DFT results

When single-layer GeS with the SnS-type structure (in a form with no polar shift, on its own relaxed lattice) is calculated with r²SCAN+rVV10 (remark: not checked against measurements), the ΔE vs. the polar structure is 250.13 meV per 4-atom cell. We ran r2SCAN meta-GGA on an SnS-type monolayer of SnS (at +4% biaxial strain, in a form with the polar displacement turned along the zigzag axis, on the polar form's lattice) (remark: not checked against measurements) and found that its ΔE vs. the polar structure is 314.42 meV per 4-atom cell. We ran DFT-LDA on single-layer SnTe with the SnS-type structure (in a form with no polar shift, on the polar form's lattice) (remark: not checked against measurements; it has no polar well) and found that its ΔE vs. the polar structure is 0.00 meV per 4-atom cell. When an SnS-type monolayer of SnSe (at +4% strain along the zigzag axis with the other axis held, in a form with the cell's two metals shifted opposite ways, on the polar form's lattice) is calculated with r2SCAN meta-GGA (remark: not checked against measurements), the ΔE vs. the polar structure is 84.51 meV per 4-atom cell.